Crystal  Case  Functional  Remark  Result
Ti substituting for Hf at the 180° domain wall on (010) in ferroelectric orthorhombic (Pca2_1) Hf0.5Zr0.5O2  tetragonal pattern unchanged across the wall, polar layers unshifted, cations ordered in alternating planes ⊥ c, charge q = 0, defect position (0, 0, 0) in nonpolar parent-cell coordinates, wall area 53 Å²/defect, non-crossing wall motion (each O stays in its own cation tetrahedron)  LDA on r²SCAN+rVV10 geometries  not checked against measurements; may be far too low, as this method favours a form midway through the step  energy barrier for the domain wall to step through the defect in the easier direction 0.099 eV; migration barrier for the domain-wall step through the defect, harder direction 0.101 eV; energy barrier for moving the defect-free domain wall over the same wall area 0.080 eV
Fe in place of Ti paired with a vacancy of O at the 180° domain wall on (100) in tetragonal BaTiO3  with a and b clamped to SrTiO3, charge +1, defect at (0.5, 0.5, 0.5) and (0, 0.5, 0.5) of the non-polar parent's cell, one defect per 65 Å² of wall, wall moving held flat  PBEsol on r²SCAN+rVV10 geometries  not checked against measurements; uncorrected for its images' field, which can attract the wall  energy barrier for the domain wall to step through the defect in the easier direction 0.203 eV; migration barrier for the domain-wall step through the defect, harder direction 0.234 eV; E_a for domain-wall motion past the defect (overall, easy direction) 0.376 eV; overall energy barrier for the domain wall to pass the defect, harder direction 0.384 eV
Mn_Ti–V_O defect dipole at a (100) 180° ferroelectric domain wall in tetragonal BaTiO3  a and b axes locked to SrTiO3, migration of a wall held planar, one defect pair per 65 Å² of wall, overall charge 0, nonpolar parent-cell positions (0.5, 0.5, 0.5) and (0.5, 0.5, 0)  HSE06 on r²SCAN+rVV10 geometries  not checked against measurements; the defect partly reverses its neighbours; may not be converged with the cell's length  energy barrier for the domain wall to step through the defect in the easier direction 0.174 eV; migration barrier for the domain-wall step through the defect, harder direction 0.188 eV; E_a for domain-wall motion past the defect (overall, easy direction) 0.477 eV; overall energy barrier for the domain wall to pass the defect, harder direction 0.499 eV
polar orthorhombic Pca2₁ Hf0.5Zr0.5O2 with an O vacancy at the 180° domain wall on (010)  with the tetragonal pattern kept and the polar layers in register, cations ordered in planes that alternate along c, at -2% biaxial strain across the polar axis, charge 0, defect at (0.25, 0.75, 0.25) of the non-polar parent's cell, 3-fold O site, one defect per 53 Å² of wall, wall moving with oxygen staying in its cation tetrahedron  HSE06 on r²SCAN+rVV10 geometries  not checked against measurements  energy barrier for the domain wall to step through the defect in the easier direction 0.086 eV; migration barrier for the domain-wall step through the defect, harder direction 0.177 eV; E_a for domain-wall motion past the defect (overall, easy direction) 0.244 eV; overall energy barrier for the domain wall to pass the defect, harder direction 0.253 eV; energy barrier for moving the defect-free domain wall over the same wall area 0.096 eV
polar orthorhombic Pca2₁ ZrO2 with an O vacancy at the 180° domain wall on (010)  defect of charge 0 at the 3-coordinated O site (0.25, 0.75, 0.25) in paraelectric parent coordinates, one per 54 Å² of wall, tetragonal pattern unreversed, polar layers unshifted, oxygen staying within its cation tetrahedron as the wall advances  LDA on r²SCAN+rVV10 geometries  not checked against measurements; may be far too low, as this method favours a form midway through the step  energy barrier for the domain wall to step through the defect in the easier direction 0.031 eV; migration barrier for the domain-wall step through the defect, harder direction 0.084 eV; energy barrier for moving the defect-free domain wall over the same wall area 0.174 eV
In on the Al site at the 180° domain boundary on the (21-30) plane in wurtzite AlN  IDB* domain wall, kink-to-kink distance 2½ cells, step carried by the kinks already present, charge state q = 0, planar defect density of 1 per 123 Å² of wall  LDA on r²SCAN+rVV10 geometries  not checked against measurements  energy barrier for the domain wall to step through the defect in the easier direction 1.325 eV; migration barrier for the domain-wall step through the defect, harder direction 1.334 eV; E_a for domain-wall motion past the defect (overall, easy direction) 1.620 eV; overall energy barrier for the domain wall to pass the defect, harder direction 1.629 eV; energy barrier for moving the defect-free domain wall over the same wall area 1.448 eV